Computed values

Calculations on gaseous AgMe (name: methylsilver) with binary-encounter-Bethe (BEB) theory on G0W0 levels//ωB97X-D3(BJ) (remark: not checked against measurements) yield a total electron impact ionisation cross-section at 10 eV of 0.352 Å², a total electron impact ionisation cross-section at 12 eV of 0.782 Å², a total electron impact ionisation cross-section at 15 eV of 2.11 Å², a total electron impact ionisation cross-section at 20 eV of 4.26 Å², a total electron impact ionisation cross-section at 30 eV of 7.05 Å² and a total electron impact ionisation cross-section at 50 eV of 9.21 Å².
With binary-encounter-Bethe (BEB) theory on G0W0 levels//ωB97X-D3(BJ), we obtain for gaseous LuI3 (name: lutetium triiodide) (remark: not checked against measurements) a total electron impact ionisation cross-section at 10 eV of 0.0533 Å², a total electron impact ionisation cross-section at 12 eV of 2.35 Å², a total electron impact ionisation cross-section at 15 eV of 6.54 Å², a total electron impact ionisation cross-section at 20 eV of 11.6 Å², a total electron impact ionisation cross-section at 30 eV of 17.3 Å² and a total electron impact ionisation cross-section at 50 eV of 20.4 Å².
Calculations on gaseous AsFBr (name: bromofluoroarsenic) with binary-encounter-Bethe (BEB) theory on G0W0 levels//ωB97X-D3(BJ) (remark: not checked against measurements) yield a total electron impact ionisation cross-section at 10 eV of 0.112 Å², a total electron impact ionisation cross-section at 12 eV of 0.453 Å², a total electron impact ionisation cross-section at 15 eV of 1.70 Å², a total electron impact ionisation cross-section at 20 eV of 3.73 Å², a total electron impact ionisation cross-section at 30 eV of 6.46 Å² and a total electron impact ionisation cross-section at 50 eV of 8.51 Å².
Calculations on gaseous InCl2(OPh) (name: dichloro(phenoxo)indium) with binary-encounter-Bethe (BEB) theory on G0W0 levels//ωB97X-D3(BJ) (remark: not checked against measurements) yield a total electron impact ionisation cross-section at 10 eV of 0.345 Å², a total electron impact ionisation cross-section at 12 eV of 1.08 Å², a total electron impact ionisation cross-section at 15 eV of 4.01 Å², a total electron impact ionisation cross-section at 20 eV of 9.62 Å², a total electron impact ionisation cross-section at 30 eV of 17.5 Å² and a total electron impact ionisation cross-section at 50 eV of 24.2 Å².
Calculations on gaseous GaCl2(NC4H8) (name: dichloro(pyrrolidino)gallium) with binary-encounter-Bethe (BEB) theory on G0W0 levels//ωB97X-D3(BJ) (remark: not checked against measurements) yield a total electron impact ionisation cross-section at 10 eV of 0.139 Å², a total electron impact ionisation cross-section at 12 eV of 0.495 Å², a total electron impact ionisation cross-section at 15 eV of 3.04 Å², a total electron impact ionisation cross-section at 20 eV of 8.09 Å², a total electron impact ionisation cross-section at 30 eV of 15.2 Å² and a total electron impact ionisation cross-section at 50 eV of 21.0 Å².
Calculations on gaseous PtF(acac) (name: (acetylacetonato)fluoroplatinum) with binary-encounter-Bethe (BEB) theory on G0W0 levels//ωB97X-D3(BJ) (remark: not checked against measurements) yield a total electron impact ionisation cross-section at 10 eV of 0.302 Å², a total electron impact ionisation cross-section at 12 eV of 1.30 Å², a total electron impact ionisation cross-section at 15 eV of 3.38 Å², a total electron impact ionisation cross-section at 20 eV of 8.13 Å², a total electron impact ionisation cross-section at 30 eV of 15.3 Å² and a total electron impact ionisation cross-section at 50 eV of 21.6 Å².
Calculations on gaseous SbFBr (name: bromofluoroantimony) with binary-encounter-Bethe (BEB) theory on G0W0 levels//ωB97X-D3(BJ) (remark: not checked against measurements) yield a total electron impact ionisation cross-section at 10 eV of 0.197 Å², a total electron impact ionisation cross-section at 12 eV of 0.685 Å², a total electron impact ionisation cross-section at 15 eV of 2.10 Å², a total electron impact ionisation cross-section at 20 eV of 4.40 Å², a total electron impact ionisation cross-section at 30 eV of 7.30 Å² and a total electron impact ionisation cross-section at 50 eV of 9.34 Å².
Calculations on gaseous InI3 (name: indium triiodide) with binary-encounter-Bethe (BEB) theory on Hartree-Fock orbitals with an ωB97M-V threshold (remark: not checked against measurements) yield a total electron impact ionisation cross-section at 10 eV of 0.153 Å² and a total electron impact ionisation cross-section at 12 eV of 1.98 Å².
Calculations on gaseous TaI5 (name: tantalum pentaiodide) with binary-encounter-Bethe (BEB) theory on G0W0 levels//ωB97X-D3(BJ) (remark: not checked against measurements) yield a total electron impact ionisation cross-section at 10 eV of 1.04 Å², a total electron impact ionisation cross-section at 12 eV of 4.52 Å², a total electron impact ionisation cross-section at 15 eV of 11.5 Å², a total electron impact ionisation cross-section at 20 eV of 20.0 Å², a total electron impact ionisation cross-section at 30 eV of 29.2 Å² and a total electron impact ionisation cross-section at 50 eV of 33.5 Å².
Calculations on gaseous BeCl (name: beryllium monochloride) with binary-encounter-Bethe (BEB) theory on G0W0 levels//ωB97X-D3(BJ) (remark: not checked against measurements) yield a total electron impact ionisation cross-section at 10 eV of 0.152 Å², a total electron impact ionisation cross-section at 12 eV of 0.413 Å², a total electron impact ionisation cross-section at 15 eV of 1.24 Å², a total electron impact ionisation cross-section at 20 eV of 2.70 Å², a total electron impact ionisation cross-section at 30 eV of 4.38 Å² and a total electron impact ionisation cross-section at 50 eV of 5.48 Å².
Calculations on gaseous MoCl4Br (name: bromotetrachloromolybdenum) with binary-encounter-Bethe (BEB) theory on Hartree-Fock orbitals with an ωB97M-V threshold (remark: not checked against measurements; its ionization threshold is unsure) yield a total electron impact ionisation cross-section at 10 eV of 0.0367 Å².
With binary-encounter-Bethe (BEB) theory on G0W0 levels//ωB97X-D3(BJ), we obtain for gaseous Te(OH)(OMe) (name: hydroxo(methoxo)tellurium) (remark: not checked against measurements) a total electron impact ionisation cross-section at 10 eV of 0.475 Å², a total electron impact ionisation cross-section at 12 eV of 1.13 Å², a total electron impact ionisation cross-section at 15 eV of 2.45 Å², a total electron impact ionisation cross-section at 20 eV of 4.94 Å², a total electron impact ionisation cross-section at 30 eV of 8.47 Å² and a total electron impact ionisation cross-section at 50 eV of 11.3 Å².
Calculations on gaseous SeEtF (name: ethylfluoroselenium) with binary-encounter-Bethe (BEB) theory on G0W0 levels//ωB97X-D3(BJ) (remark: not checked against measurements) yield a total electron impact ionisation cross-section at 10 eV of 0.196 Å², a total electron impact ionisation cross-section at 12 eV of 0.615 Å², a total electron impact ionisation cross-section at 15 eV of 1.55 Å², a total electron impact ionisation cross-section at 20 eV of 3.87 Å², a total electron impact ionisation cross-section at 30 eV of 7.36 Å² and a total electron impact ionisation cross-section at 50 eV of 10.3 Å².
Calculations on gaseous pyrrolidine with binary-encounter-Bethe (BEB) theory on G0W0 levels//ωB97X-D3(BJ) (remark: not checked against measurements) yield a total electron impact ionisation cross-section at 10 eV of 0.110 Å², a total electron impact ionisation cross-section at 12 eV of 0.390 Å², a total electron impact ionisation cross-section at 15 eV of 1.74 Å², a total electron impact ionisation cross-section at 20 eV of 4.67 Å², a total electron impact ionisation cross-section at 30 eV of 9.16 Å² and a total electron impact ionisation cross-section at 50 eV of 12.9 Å².
With binary-encounter-Bethe (BEB) theory on Hartree-Fock orbitals with an ωB97M-V threshold, we obtain for gaseous TeCl(NiPr2) (name: chloro(diisopropylamido)tellurium) (remark: not checked against measurements) a total electron impact ionisation cross-section at 10 eV of 0.635 Å², a total electron impact ionisation cross-section at 12 eV of 1.52 Å², a total electron impact ionisation cross-section at 15 eV of 3.88 Å², a total electron impact ionisation cross-section at 20 eV of 9.52 Å², a total electron impact ionisation cross-section at 30 eV of 17.6 Å² and a total electron impact ionisation cross-section at 50 eV of 24.2 Å².
Calculations on gaseous SbO (name: antimony monoxide) with binary-encounter-Bethe (BEB) theory on Hartree-Fock orbitals with an ωB97M-V threshold (remark: not checked against measurements) yield a total electron impact ionisation cross-section at 10 eV of 0.264 Å², a total electron impact ionisation cross-section at 12 eV of 0.577 Å² and a total electron impact ionisation cross-section at 15 eV of 1.46 Å².
Calculations on gaseous SiCl2(OMe) (name: dichloro(methoxo)silicon) with binary-encounter-Bethe (BEB) theory on G0W0 levels//ωB97X-D3(BJ) (remark: not checked against measurements) yield a total electron impact ionisation cross-section at 10 eV of 0.104 Å², a total electron impact ionisation cross-section at 12 eV of 0.316 Å², a total electron impact ionisation cross-section at 15 eV of 1.83 Å², a total electron impact ionisation cross-section at 20 eV of 5.05 Å², a total electron impact ionisation cross-section at 30 eV of 9.67 Å² and a total electron impact ionisation cross-section at 50 eV of 13.5 Å².
With binary-encounter-Bethe (BEB) theory on G0W0 levels//ωB97X-D3(BJ), we obtain for gaseous SeH(tBu) (name: (tert-butyl)hydridoselenium) (remark: not checked against measurements) a total electron impact ionisation cross-section at 10 eV of 0.362 Å², a total electron impact ionisation cross-section at 12 eV of 1.05 Å², a total electron impact ionisation cross-section at 15 eV of 2.92 Å², a total electron impact ionisation cross-section at 20 eV of 6.81 Å², a total electron impact ionisation cross-section at 30 eV of 12.2 Å² and a total electron impact ionisation cross-section at 50 eV of 16.1 Å².
With binary-encounter-Bethe (BEB) theory on G0W0 levels//ωB97X-D3(BJ), we obtain for gaseous WPhCl5 (name: pentachloro(phenyl)tungsten) (remark: not checked against measurements) a total electron impact ionisation cross-section at 10 eV of 0.205 Å², a total electron impact ionisation cross-section at 12 eV of 1.51 Å², a total electron impact ionisation cross-section at 15 eV of 6.03 Å², a total electron impact ionisation cross-section at 20 eV of 14.7 Å², a total electron impact ionisation cross-section at 30 eV of 26.3 Å² and a total electron impact ionisation cross-section at 50 eV of 35.1 Å².
Calculations on gaseous P2H4 (name: diphosphane) with binary-encounter-Bethe (BEB) theory on G0W0 levels//ωB97X-D3(BJ) (remark: not checked against measurements) yield a total electron impact ionisation cross-section at 10 eV of 0.0313 Å², a total electron impact ionisation cross-section at 12 eV of 0.735 Å², a total electron impact ionisation cross-section at 15 eV of 2.17 Å², a total electron impact ionisation cross-section at 20 eV of 4.59 Å², a total electron impact ionisation cross-section at 30 eV of 7.65 Å² and a total electron impact ionisation cross-section at 50 eV of 9.41 Å².
Calculations on gaseous PMe2 (name: dimethylphosphorus) with binary-encounter-Bethe (BEB) theory on G0W0 levels//ωB97X-D3(BJ) (remark: not checked against measurements) yield a total electron impact ionisation cross-section at 10 eV of 0.275 Å², a total electron impact ionisation cross-section at 12 eV of 0.882 Å², a total electron impact ionisation cross-section at 15 eV of 2.03 Å², a total electron impact ionisation cross-section at 20 eV of 4.54 Å², a total electron impact ionisation cross-section at 30 eV of 7.90 Å² and a total electron impact ionisation cross-section at 50 eV of 10.3 Å².
Calculations on gaseous TaCl4(acac) (name: (acetylacetonato)tetrachlorotantalum) with binary-encounter-Bethe (BEB) theory on G0W0 levels//ωB97X-D3(BJ) (remark: not checked against measurements) yield a total electron impact ionisation cross-section at 10 eV of 0.0181 Å², a total electron impact ionisation cross-section at 12 eV of 0.918 Å², a total electron impact ionisation cross-section at 15 eV of 4.71 Å², a total electron impact ionisation cross-section at 20 eV of 12.3 Å², a total electron impact ionisation cross-section at 30 eV of 22.9 Å² and a total electron impact ionisation cross-section at 50 eV of 31.6 Å².
With binary-encounter-Bethe (BEB) theory on G0W0 levels//ωB97X-D3(BJ), we obtain for gaseous V(SH)4 (name: tetrakis(sulfanyl)vanadium) (remark: not checked against measurements) a total electron impact ionisation cross-section at 10 eV of 0.133 Å², a total electron impact ionisation cross-section at 12 eV of 1.53 Å², a total electron impact ionisation cross-section at 15 eV of 4.73 Å², a total electron impact ionisation cross-section at 20 eV of 9.79 Å², a total electron impact ionisation cross-section at 30 eV of 16.1 Å² and a total electron impact ionisation cross-section at 50 eV of 20.4 Å².
With binary-encounter-Bethe (BEB) theory on G0W0 levels//ωB97X-D3(BJ), we obtain for gaseous AlMe2(OPh) (name: dimethyl(phenoxo)aluminium) (remark: not checked against measurements) a total electron impact ionisation cross-section at 10 eV of 0.456 Å², a total electron impact ionisation cross-section at 12 eV of 1.46 Å², a total electron impact ionisation cross-section at 15 eV of 4.11 Å², a total electron impact ionisation cross-section at 20 eV of 9.71 Å², a total electron impact ionisation cross-section at 30 eV of 17.7 Å² and a total electron impact ionisation cross-section at 50 eV of 24.0 Å².
Calculations on gaseous GaH2(OtBu) (name: (tert-butoxo)dihydridogallium) with binary-encounter-Bethe (BEB) theory on Hartree-Fock orbitals with an ωB97M-V threshold (remark: not checked against measurements) yield a total electron impact ionisation cross-section at 10 eV of 0.0215 Å².
Calculations on gaseous ZnMe(vinyl) (name: methyl(vinyl)zinc) with binary-encounter-Bethe (BEB) theory on Hartree-Fock orbitals with an ωB97M-V threshold (remark: not checked against measurements) yield a total electron impact ionisation cross-section at 10 eV of 0.0879 Å².
With binary-encounter-Bethe (BEB) theory on Hartree-Fock orbitals with an ωB97M-V threshold, we obtain for gaseous Y(OEt)3 (name: triethoxoyttrium) (remark: not checked against measurements) a total electron impact ionisation cross-section at 10 eV of 0.166 Å², a total electron impact ionisation cross-section at 12 eV of 0.894 Å², a total electron impact ionisation cross-section at 15 eV of 2.90 Å², a total electron impact ionisation cross-section at 20 eV of 8.05 Å², a total electron impact ionisation cross-section at 30 eV of 15.9 Å² and a total electron impact ionisation cross-section at 50 eV of 23.0 Å².
Calculations on gaseous SnF(NH2)2 (name: diamidofluorotin) with binary-encounter-Bethe (BEB) theory on G0W0 levels//ωB97X-D3(BJ) (remark: not checked against measurements) yield a total electron impact ionisation cross-section at 10 eV of 0.139 Å², a total electron impact ionisation cross-section at 12 eV of 0.615 Å², a total electron impact ionisation cross-section at 15 eV of 1.69 Å², a total electron impact ionisation cross-section at 20 eV of 3.92 Å², a total electron impact ionisation cross-section at 30 eV of 7.12 Å² and a total electron impact ionisation cross-section at 50 eV of 9.87 Å².
Calculations on gaseous Al(OEt) (name: ethoxoaluminium) with binary-encounter-Bethe (BEB) theory on G0W0 levels//ωB97X-D3(BJ) (remark: not checked against measurements) yield a total electron impact ionisation cross-section at 10 eV of 0.348 Å², a total electron impact ionisation cross-section at 12 eV of 1.12 Å², a total electron impact ionisation cross-section at 15 eV of 2.49 Å², a total electron impact ionisation cross-section at 20 eV of 4.98 Å², a total electron impact ionisation cross-section at 30 eV of 8.29 Å² and a total electron impact ionisation cross-section at 50 eV of 10.7 Å².
Calculations on gaseous InMe2(SiCl3) (name: dimethyl(trichlorosilyl)indium) with binary-encounter-Bethe (BEB) theory on G0W0 levels//ωB97X-D3(BJ) (remark: not checked against measurements) yield a total electron impact ionisation cross-section at 10 eV of 0.141 Å², a total electron impact ionisation cross-section at 12 eV of 0.878 Å², a total electron impact ionisation cross-section at 15 eV of 3.74 Å², a total electron impact ionisation cross-section at 20 eV of 9.61 Å², a total electron impact ionisation cross-section at 30 eV of 17.3 Å² and a total electron impact ionisation cross-section at 50 eV of 23.3 Å².
With binary-encounter-Bethe (BEB) theory on G0W0 levels//ωB97X-D3(BJ), we obtain for gaseous RuH2(PF3)3 (name: dihydridotris(trifluorophosphine)ruthenium) (remark: not checked against measurements) a total electron impact ionisation cross-section at 10 eV of 0.0332 Å², a total electron impact ionisation cross-section at 12 eV of 0.646 Å², a total electron impact ionisation cross-section at 15 eV of 2.08 Å², a total electron impact ionisation cross-section at 20 eV of 5.54 Å², a total electron impact ionisation cross-section at 30 eV of 12.9 Å² and a total electron impact ionisation cross-section at 50 eV of 20.3 Å².
Calculations on gaseous AlMe2(Me-amd) (name: (N,N'-dimethylacetamidinato)dimethylaluminium) with binary-encounter-Bethe (BEB) theory on G0W0 levels//ωB97X-D3(BJ) (remark: not checked against measurements) yield a total electron impact ionisation cross-section at 10 eV of 0.403 Å², a total electron impact ionisation cross-section at 12 eV of 1.35 Å², a total electron impact ionisation cross-section at 15 eV of 3.99 Å², a total electron impact ionisation cross-section at 20 eV of 9.74 Å², a total electron impact ionisation cross-section at 30 eV of 17.9 Å² and a total electron impact ionisation cross-section at 50 eV of 24.3 Å².